Calculated properties

According to MACE-MPA-0 (machine-learned potential), LaCe3Pt16In4 (P-43m) has a G$_{VRH}$ of 54.93 GPa, an E$_{VRH}$ of 147.4 GPa, a maximum zone-centre vibrational frequency of the computational cell of 216.1 cm^-1, an energy relative to the composition-weighted average of CePt$_{4}$In and LaPt$_{4}$In in their F$\bar{4}$3m forms of 1.024 meV per atom, a Poisson's ratio from the Hill-averaged bulk and shear moduli of 0.342 and a longitudinal sound speed in the polycrystalline material of 3.892 km/s.

At the PET-OMat-S (machine-learned potential) level, hexagonal Zn$_{2}$Rh$_{3}$Ba (No. 191) shows a G$_{VRH}$ of 45.82 GPa, an E$_{VRH}$ of 119.9 GPa, a C11 of 157.7 GPa, a C12 of 77.38 GPa, a C13 of 71.55 GPa and a C33 of 182.7 GPa.